Formula  Space group  Theory  C_abs/V of a small sphere in water (400–700 nm) [μm²/μm³]  C_abs/V of a small sphere in water (700–1350 nm) [μm²/μm³]
BaGa12Ge4  Im-3, No. 204  DFT (r2SCAN)  10  2.8
Bi2CSc4  I4/mmm, No. 139  DFT (r2SCAN)  11  9.6
SrCuAl2Si  I4mm  DFT (r2SCAN)  9.8  7.3
AlFeGa4  I4/mcm, No. 140  DFT (r2SCAN)  8.6  3.2
CaMg4Zn2  P42/mnm  DFT (r2SCAN)  14  2.6
BaCuAs2  Fmm2  DFT (r2SCAN)  13  7.7
BaIn2Pd2  I4/mmm, No. 139  DFT (r2SCAN)  34  5.1
C4HfZr3  Pm-3m, No. 221  DFT (r2SCAN)  16  6.5
Ag3Sn2Sr2  C2/m, No. 12  DFT (r2SCAN)  20  5.3
CoPd2Pt  P4mm, No. 99  DFT (r2SCAN)  14  2.8
NbScZr3  P-1, No. 2  DFT (r2SCAN)  13  4.1
IrLa2Si  Amm2, No. 38  DFT (r2SCAN)  16  5.8
MgNi2Ti  P4/mmm, No. 123  DFT (r2SCAN)  13  8.4
BiInMg  F-43m, No. 216  r2SCAN+rVV10  13  1.6
Ga3Sn2Y3Zn  P-62m, No. 189  DFT (r2SCAN)  10  3.3
AlMoW3  C2/m, No. 12  DFT (r2SCAN)  8.0  3.2
CuGaScZr  F-43m, No. 216  DFT (r2SCAN)  17  5.5
NdNiAl4  Cmcm  DFT (r2SCAN)  12  4.9
Ca2Rh  I4/mmm, No. 139  r2SCAN+rVV10  42  8.3
ZrPtAuZn  F-43m  DFT (r2SCAN)  22  5.4
InMgSr  C2/m, No. 12  DFT (r2SCAN)  20  4.8
Al12Nb  Im-3, No. 204  DFT (r2SCAN)  7.4  2.3
B2OsW2  Pnnm, No. 58  DFT (r2SCAN)  11  3.6
BaGe6Ir4  Fmm2, No. 42  DFT (r2SCAN)  7.9  2.8
BaPtBr5  C2/c  r2SCAN+rVV10  13  13
AlCa2Pt3  R-3m, No. 166  DFT (r2SCAN)  23  3.9
Cr4NbV3  P4/mmm, No. 123  DFT (r2SCAN)  7.0  6.4
MgPdSc2  P4/mmm, No. 123  DFT (r2SCAN)  28  7.5
RuB  P63/mmc  DFT (r2SCAN)  8.0  7.9
Mg  R-3m  DFT (r2SCAN)  3.9  0.82
GaNb2V3  R-3m, No. 166  DFT (r2SCAN)  12  4.2
AgBiPd5  P4/mmm, No. 123  DFT (r2SCAN)  18  4.9